First-principles data

ScZrSb$_2$ (No. 141); r2SCAN+rVV10; R(450 nm): 46 %; R(550 nm): 42 %; R(633 nm): 41 %; R(650 nm): 41 %
PtCuAu$_3$ (No. 15); r²SCAN; abs. cross section per particle volume (small sphere in water, 400–700 nm): 22 μm²/μm³; abs. cross section per particle volume (small sphere in water, 700–1350 nm): 5.1 μm²/μm³
Ba$_5$RhP (No. 11); r2SCAN+rVV10; Ba-5d N(E$_F$) per eV per Ba atom: 0.42; Rh-4d N(E$_F$) per eV per Rh atom: 0.15; P-3p N(E$_F$) per eV per P atom: 0.060
La4CeN5 (I4); r²SCAN; mean Bader atomic volume of lanthanum: 20.1 Å3; mean Bader atomic volume of cerium: 17.8 Å3; mean Bader atomic volume of nitrogen: 16.3 Å3